A-lanthanum sesquioxide, Co_La defect, charge 0, spin 2, about Cs symmetry, nucleus: La with 7 O at 2.36 to 2.73 Å, 3.96 Å from the atom with the most spin, mean of 2 alike
functional: hybrid DFT (HSE06)
remark: hardly checked against measurements for such a metal; the isotropic part lacks core polarization
principal ¹³⁹La hyperfine coupling of smallest magnitude: 3.70 MHz
lanthanum-139 principal hyperfine constant A_2 (second largest in magnitude): 3.94 MHz
largest-magnitude principal value of the ¹³⁹La hyperfine tensor: 6.62 MHz